Computed values

With r²SCAN, we obtain for HfNbMnFe3 [R3m, #160] a largest site-resolved magnetic moment of 2.70 Bohr magnetons, a magnetisation μ0M of 1.03 T, an abs(P(EF)) of 15 % and an energy of the lowest non-ferromagnetic order relative to the ferromagnetic state of 57 meV per magnetic atom.